1. a free-standing (-111) film of 5 cation layers cut from monoclinic (P21/c) Hf0.5Zr0.5O2, Hf and Zr in alternate planes, with 4 × (O replaced by NH) on each face per 44 Å² cell: r²SCAN+rVV10 (remark: not checked against measurements) average Bader charge on the cations of cation plane 1, counting inwards from the surface (mean of the two sides) 2.56 e, average Bader charge on the cations of cation plane 2, counting inwards from the surface (mean of the two sides) 2.63 e, average Bader charge on the cations of cation plane 3, counting inwards from the surface (mean of the two sides) 2.66 e